{"compound": "ordered In0.5Ga0.5S", "space_group": "R3m", "method": "r²SCAN+D3(BJ)", "mean electron effective mass [m_e]": 0.20}
{"compound": "cadmium indium gallium selenide (CdInGaSe4)", "space_group": "I-4", "method": "DFT-LDA", "mean electron effective mass [m_e]": 0.10}
{"compound": "Sn2GeSe6", "space_group": "C2/m", "method": "SCAN", "mean electron effective mass [m_e]": 0.33}
{"compound": "sodium lithium copper oxide (Na3LiCu4O4)", "space_group": "Imm2", "method": "PBEsol+U", "mean electron effective mass [m_e]": 0.66}
{"compound": "Ca3AsPO8", "space_group": "R3m", "method": "PBE+D3(BJ)", "mean electron effective mass [m_e]": 0.52}
{"compound": "lanthanum yttrium tantalum oxide (LaYTa2O8)", "space_group": "P1", "method": "DFT (PBE)", "mean electron effective mass [m_e]": 1.26}
{"compound": "ordered W0.5Mo0.5Te2", "space_group": "Pmmn", "method": "rev-vdW-DF2", "remark": "doubtful", "mean electron effective mass [m_e]": 0.47}
{"compound": "As2Se3 (arsenic triselenide)", "system": "2D slab", "method": "DFT-LDA", "mean electron effective mass [m_e]": 0.95}
{"compound": "sodium bismuth zirconium oxide (NaBiZr2O6)", "space_group": "C2/m", "method": "DFT (PBE)", "mean electron effective mass [m_e]": 1.55}
{"compound": "SnZn4GeSi2N8", "space_group": "P1", "method": "PW91", "mean electron effective mass [m_e]": 0.22}
{"compound": "hafnium zirconium selenide (HfZr2Se6)", "space_group": "R-3", "method": "r²SCAN+D3(BJ)", "mean electron effective mass [m_e]": 0.51}
{"compound": "ordered Hf0.5Zr0.5Se2", "space_group": "P2/c", "method": "rev-vdW-DF2", "remark": "doubtful: the gap is so narrow that the bands may be inverted", "mean electron effective mass [m_e]": 0.42}
{"compound": "lithium tantalum niobium oxide (Li4Ta3NbO12)", "space_group": "R3", "method": "DFT (PBEsol)", "remark": "doubtful", "mean electron effective mass [m_e]": 1.12}
{"compound": "bulk Janus 3R-MoSSe", "system": "2D slab, 3-layer-thick film", "method": "DFT-LDA", "mean electron effective mass [m_e]": 0.54}
{"compound": "As2FeAlO6", "space_group": "R3m", "method": "DFT (PBE)", "mean electron effective mass [m_e]": 3.51}
{"compound": "Bi2Sb4Se6Te3", "space_group": "C2/m", "method": "r2SCAN meta-GGA", "mean electron effective mass [m_e]": 0.13}
{"compound": "γ-sodium aluminate", "method": "DFT (PBEsol)", "mean electron effective mass [m_e]": 0.42}
{"compound": "2H-tin disulfide", "space_group": "P-3m1", "system": "2D slab, 1 layer thick", "method": "PBEsol+D3(BJ)", "mean electron effective mass [m_e]": 0.37}
{"compound": "yttrium indium gallium nitride (Y2InGa9N12)", "space_group": "P1", "method": "r2SCAN meta-GGA", "mean electron effective mass [m_e]": 0.17}
{"compound": "SnGe3Si8", "space_group": "P1", "method": "DFT (PBE)", "remark": "doubtful", "mean electron effective mass [m_e]": 0.26}
{"compound": "ordered Zn0.125Cd0.875Te", "space_group": "P3m1", "method": "DFT (PBE)", "mean electron effective mass [m_e]": 0.07}
{"compound": "LiCrPBr", "space_group": "P3m1", "method": "r2SCAN meta-GGA", "mean electron effective mass [m_e]": 0.92}
{"compound": "scandium indium aluminum oxide (ScInAl2O6)", "space_group": "P-3m1", "method": "DFT-LDA", "mean electron effective mass [m_e]": 0.45}
{"compound": "α-mercuric iodide", "system": "2D slab, 2-layer-thick film", "method": "DFT-LDA", "mean electron effective mass [m_e]": 0.32}
{"compound": "Ge4SSeTe2", "space_group": "Pm", "system": "2D slab, 2-layer-thick film", "method": "rev-vdW-DF2", "remark": "doubtful", "mean electron effective mass [m_e]": 2.50}
{"compound": "GeBiSbTe4", "space_group": "P2_1/m", "method": "GLLB-SC", "mean electron effective mass [m_e]": 0.14}
{"compound": "SnHf4GeSi2O16", "space_group": "P-4m2", "method": "DFT (PBE)", "mean electron effective mass [m_e]": 0.70}
{"compound": "TiGe2O6", "space_group": "C2", "method": "DFT (PBEsol)", "mean electron effective mass [m_e]": 1.20}
{"compound": "BAs (boron arsenide)", "space_group": "P3m1", "system": "2D slab, 2-layer-thick film", "method": "GLLB-SC", "mean electron effective mass [m_e]": 0.33}
{"compound": "hafnium tin selenide (HfSn2Se6)", "space_group": "C2/m", "system": "2D slab, 1 layer thick", "method": "optB88-vdW", "mean electron effective mass [m_e]": 0.42}
{"compound": "GaAlIn4P3As3", "space_group": "Cm", "method": "TPSS", "mean electron effective mass [m_e]": 0.04}
{"compound": "InGaSe2", "space_group": "P-3m1", "system": "sheet, 2 layers", "method": "PBEsol+D3(BJ)", "mean electron effective mass [m_e]": 0.15}